First-principles data

r2SCAN+rVV10 gives a shorted capacitor of monoclinic (P21/c) ZrO2 (001) between Ni(001) electrodes (8 cation planes thick, clamped to the polar phase's lattice, twofold axis a along the polar phase's long axis, fcc Ni strained to fit the film, abrupt single-domain model) (remark: not checked against measurements) a total energy of the capacitor minus that of its polar-film counterpart of -44 meV per formula unit and a two-interface and field contribution to the energy versus the polar capacitor of -0.14 J/m2.
LDA on r2SCAN+rVV10 geometries predicts that a shorted capacitor with tetragonal (P42/nmc) Hf<sub>0.5</sub>Zr<sub>0.5</sub>O<sub>2</sub>(100) meeting the terminal Ta plane of TaN(111) at both interfaces (8 cation planes thick, ordered alloy, clamped to the polar phase's lattice, pseudocubic indices, fourfold axis in the plane along the polar phase's long axis, rock-salt TaN strained to fit the film, abrupt single-domain model) (remark: not checked against measurements; some inner layers became distorted; an electrode reconstructed; an electrode reconstructed in the reference capacitor) has a total energy of the capacitor minus that of its polar-film counterpart of 12 meV per formula unit.
spin-polarized r2SCAN+rVV10 on geometries relaxed without spin predicts that a shorted capacitor of monoclinic (P21/c) HfO2 (001) between RuAl(110) electrodes (8 cation planes thick, clamped to the polar phase's lattice, twofold axis a along the polar phase's long axis, CsCl-type RuAl strained to fit the film, abrupt single-domain model) (remark: not checked against measurements) has a total energy of the capacitor minus that of its polar-film counterpart of -37 meV per formula unit.